First-principles data

r2SCAN+rVV10 gives monoclinic thallium samarium erbium sulfide Tl2SmErS4 [P2/m] a nearest neighbours (Er–S) of 2.72 Å, a nearest neighbours (Sm–S) of 2.79 Å and a nearest neighbours (Tl–S) of 3.19 Å.

r2SCAN predicts that CaPdGe3 [P2/m] has a nearest neighbours (Pd–Ge) of 2.44 Å, a nearest neighbours (Ge–Ge) of 2.45 Å and a nearest neighbours (Ca–Pd) of 3.17 Å.

r2SCAN predicts that Nb2Pd3S8 [Pbam] has a nearest neighbours (Pd–S) of 2.33 Å and a nearest neighbours (Nb–S) of 2.43 Å.

r2SCAN gives Sr15Ca [P4/mmm] a nearest neighbours (Sr–Ca) of 4.21 Å and a nearest neighbours (Sr–Sr) of 4.21 Å.

r2SCAN gives tetragonal Ir2BaBAs [I4mm] a nearest neighbours (Ir–B) of 2.13 Å, a nearest neighbours (Ir–As) of 2.45 Å and a nearest neighbours (Ba–As) of 3.33 Å.

r2SCAN predicts that WCo3Ni4 [I4/mmm] has a nearest neighbours (Co–Co) of 2.46 Å, a nearest neighbours (Ni–Ni) of 2.46 Å and a nearest neighbours (W–Co) of 2.46 Å.

r2SCAN+U+rVV10 predicts that monoclinic CrH2F2 [C2/m] has a nearest neighbours (H–H) of 0.75 Å and a nearest neighbours (Cr–F) of 1.99 Å.

r2SCAN predicts that tetragonal intermetallic Ir2MnGa [P4/mmm] has a nearest neighbours (Ir–Ga) of 2.62 Å and a nearest neighbours (Ir–Mn) of 2.62 Å.

r2SCAN predicts that hexagonal hafnium chromium antimonide Hf6CrSb2 [P-62m] has a nearest neighbours (Hf–Cr) of 2.63 Å and a nearest neighbours (Hf–Sb) of 2.97 Å.

r2SCAN gives triclinic TlN2O6 [P1] a nearest neighbours (N–O) of 1.21 Å and a nearest neighbours (Tl–O) of 2.26 Å.

r2SCAN+rVV10 gives monoclinic RuBrCl3 [C2/m] a nearest neighbours (Ru–Cl) of 2.26 Å and a nearest neighbours (Ru–Br) of 2.50 Å.

r2SCAN+rVV10 predicts that monoclinic rubidium lead protactinium sulfide Rb2Pb2PaS6 [C2/m] has a nearest neighbours (Pa–S) of 2.65 Å, a nearest neighbours (Pb–S) of 2.87 Å and a nearest neighbours (Rb–S) of 3.31 Å.